With r2SCAN ΔSCF on r2SCAN+rVV10 geometries, we obtain for a C atom (in C6H18N3O3Ti; bonded to 2 H, N and O) of the adsorbed product of the step O-Ti(NMe2)3* + O3 → O-Ti(NMe2)2(NMeCH2-OOOH)* (earlier: Ti(NMe2)4 binds at O-H and loses NMe2 as HNMe2) on (001)-oriented anatase TiO2 after surface hydroxylation (4.7 × 10¹⁴ terminal OH groups/cm²) (0.78 nm⁻² coverage) (remark: its lab check passed, but had no case like this; the real surface's full reconstruction is left out; the product may have lower forms) a core-level C 1s binding energy (from the vacuum level of the adsorbate-free surface, calibrated to one measured line) of 292.08 eV.